{"formula": "CsRbZn8Sb2Te6O32", "sg": "P-1", "xc": "r2SCAN, with faces that a learned potential relaxed and DFT didn't", "formation energy of a 5 nm particle, from slabs that a learned potential relaxed and DFT didn't [eV per atom]": -1.282}
{"formula": "orthorhombic CuGeO₃", "sg": "No. 51", "xc": "r2SCAN+rVV10, with faces that a learned potential relaxed and DFT didn't", "formation energy of a 5 nm particle, from slabs that a learned potential relaxed and DFT didn't [eV per atom]": -1.329}
{"formula": "CaTi4Sn3O12", "sg": "Pmmn", "xc": "r2SCAN, with faces that a learned potential relaxed and DFT didn't", "formation energy of a 5 nm particle, from slabs that a learned potential relaxed and DFT didn't [eV per atom]": -2.600}
{"formula": "CsNi₂₀Sn₄Te₈", "sg": "No. 123", "xc": "r2SCAN+rVV10, with faces that a learned potential relaxed and DFT didn't", "formation energy of a 5 nm particle, from slabs that a learned potential relaxed and DFT didn't [eV per atom]": -0.143}
{"formula": "Fe₂Te", "sg": "No. 193", "xc": "r2SCAN, with faces that a learned potential relaxed and DFT didn't", "formation energy of a 5 nm particle, from slabs that a learned potential relaxed and DFT didn't [eV per atom]": 0.092}
{"formula": "Cs₄MgIn₂As₄", "sg": "No. 49", "xc": "r2SCAN, with faces that a learned potential relaxed and DFT didn't", "formation energy of a 5 nm particle, from slabs that a learned potential relaxed and DFT didn't [eV per atom]": -0.585}
{"formula": "Ca₄Al₆O₁₃", "sg": "No. 217", "xc": "PBEsol, with faces that a learned potential relaxed and DFT didn't", "formation energy of a 5 nm particle, from slabs that a learned potential relaxed and DFT didn't [eV per atom]": -2.879}
{"formula": "Sn₇O₈", "sg": "No. 216", "xc": "r2SCAN, with faces that a learned potential relaxed and DFT didn't", "formation energy of a 5 nm particle, from slabs that a learned potential relaxed and DFT didn't [eV per atom]": -1.293}
{"formula": "Cs2SnTe3", "sg": "Cmce", "xc": "r2SCAN+rVV10, with faces that a learned potential relaxed and DFT didn't", "formation energy of a 5 nm particle, from slabs that a learned potential relaxed and DFT didn't [eV per atom]": -0.782}
{"formula": "rutile GeO2", "sg": "P42/mnm", "case": "face: (0 0 1)", "xc": "r2SCAN, with faces that a learned potential relaxed and DFT didn't", "formation energy of a 5 nm particle, from slabs that a learned potential relaxed and DFT didn't [eV per atom]": -1.697}
{"formula": "LaSi", "sg": "No. 63", "xc": "r2SCAN, with faces that a learned potential relaxed and DFT didn't", "formation energy of a 5 nm particle, from slabs that a learned potential relaxed and DFT didn't [eV per atom]": -0.582}
{"formula": "LaPt", "sg": "Cmcm", "case": "face: (0 1 0)", "xc": "r2SCAN, with faces that a learned potential relaxed and DFT didn't", "formation energy of a 5 nm particle, from slabs that a learned potential relaxed and DFT didn't [eV per atom]": -1.027}
{"formula": "NaAl₂O₂N", "sg": "No. 194", "case": "face: (0 0 1)", "xc": "r2SCAN, with faces that a learned potential relaxed and DFT didn't", "formation energy of a 5 nm particle, from slabs that a learned potential relaxed and DFT didn't [eV per atom]": -2.217}
{"formula": "Ta₁₄Te₇Se₁₉", "sg": "No. 146", "xc": "r2SCAN+rVV10, with faces that a learned potential relaxed and DFT didn't", "formation energy of a 5 nm particle, from slabs that a learned potential relaxed and DFT didn't [eV per atom]": -0.647}
{"formula": "Mo5O12", "sg": "P213", "xc": "r2SCAN+U, with faces that a learned potential relaxed and DFT didn't", "formation energy of a 5 nm particle, from slabs that a learned potential relaxed and DFT didn't [eV per atom]": -1.852}
{"formula": "KW₂N₃", "sg": "No. 187", "xc": "r2SCAN, with faces that a learned potential relaxed and DFT didn't", "formation energy of a 5 nm particle, from slabs that a learned potential relaxed and DFT didn't [eV per atom]": -0.409}
{"formula": "Ho₈Mg₅Ni₆", "sg": "No. 127", "case": "face: (0 0 1)", "xc": "r2SCAN, with faces that a learned potential relaxed and DFT didn't", "formation energy of a 5 nm particle, from slabs that a learned potential relaxed and DFT didn't [eV per atom]": -0.074}
{"formula": "KZr₂Se₄", "sg": "No. 63", "xc": "r2SCAN+rVV10, with faces that a learned potential relaxed and DFT didn't", "formation energy of a 5 nm particle, from slabs that a learned potential relaxed and DFT didn't [eV per atom]": -1.443}
{"formula": "La₄Ni₁₃", "sg": "No. 166", "xc": "r2SCAN, with faces that a learned potential relaxed and DFT didn't", "formation energy of a 5 nm particle, from slabs that a learned potential relaxed and DFT didn't [eV per atom]": -0.040}
{"formula": "Ti₄MoB₂HTe", "sg": "No. 140", "case": "face: (0 0 1)", "xc": "PBEsol, with faces that a learned potential relaxed and DFT didn't", "formation energy of a 5 nm particle, from slabs that a learned potential relaxed and DFT didn't [eV per atom]": -0.519}
{"formula": "Ba2ZnMoO6", "sg": "Fm-3m", "xc": "r2SCAN, with faces that a learned potential relaxed and DFT didn't", "formation energy of a 5 nm particle, from slabs that a learned potential relaxed and DFT didn't [eV per atom]": -2.479}
{"formula": "Li₂CoNiAl₄", "sg": "No. 123", "case": "face: (0 0 1)", "xc": "PBEsol, with faces that a learned potential relaxed and DFT didn't", "formation energy of a 5 nm particle, from slabs that a learned potential relaxed and DFT didn't [eV per atom]": -0.225}
{"formula": "La₂Sn₂O₇", "sg": "No. 227", "xc": "r2SCAN, with faces that a learned potential relaxed and DFT didn't", "formation energy of a 5 nm particle, from slabs that a learned potential relaxed and DFT didn't [eV per atom]": -2.651}
{"formula": "CsNaZnGeP₄", "sg": "No. 82", "case": "face: (0 0 1)", "xc": "r2SCAN+rVV10, with faces that a learned potential relaxed and DFT didn't", "formation energy of a 5 nm particle, from slabs that a learned potential relaxed and DFT didn't [eV per atom]": -0.255}
{"formula": "Ti₄Ga₂C₃", "sg": "No. 164", "xc": "r2SCAN, with faces that a learned potential relaxed and DFT didn't", "formation energy of a 5 nm particle, from slabs that a learned potential relaxed and DFT didn't [eV per atom]": -0.610}
{"formula": "ZrSn₃O₈", "sg": "No. 18", "xc": "PBEsol, with faces that a learned potential relaxed and DFT didn't", "formation energy of a 5 nm particle, from slabs that a learned potential relaxed and DFT didn't [eV per atom]": -1.977}
{"formula": "Ta4C3Sb2", "sg": "P-3m1", "xc": "r2SCAN+rVV10, with faces that a learned potential relaxed and DFT didn't", "formation energy of a 5 nm particle, from slabs that a learned potential relaxed and DFT didn't [eV per atom]": -0.383}
{"formula": "SrAu₂O₄", "sg": "No. 131", "xc": "r2SCAN+rVV10, with faces that a learned potential relaxed and DFT didn't", "formation energy of a 5 nm particle, from slabs that a learned potential relaxed and DFT didn't [eV per atom]": -1.032}
{"formula": "Cu₂MgGeSe₄", "sg": "No. 82", "xc": "r2SCAN+rVV10, with faces that a learned potential relaxed and DFT didn't", "formation energy of a 5 nm particle, from slabs that a learned potential relaxed and DFT didn't [eV per atom]": -0.448}
{"formula": "K₃TaSe₄", "sg": "No. 31", "xc": "r2SCAN+rVV10, with faces that a learned potential relaxed and DFT didn't", "formation energy of a 5 nm particle, from slabs that a learned potential relaxed and DFT didn't [eV per atom]": -1.156}
{"formula": "CaDyCo₂Si₂", "sg": "No. 129", "xc": "r2SCAN, with faces that a learned potential relaxed and DFT didn't", "formation energy of a 5 nm particle, from slabs that a learned potential relaxed and DFT didn't [eV per atom]": -0.420}
{"formula": "Y₂Ni₂O₇", "sg": "No. 227", "xc": "r2SCAN+U, with faces that a learned potential relaxed and DFT didn't", "formation energy of a 5 nm particle, from slabs that a learned potential relaxed and DFT didn't [eV per atom]": -2.078}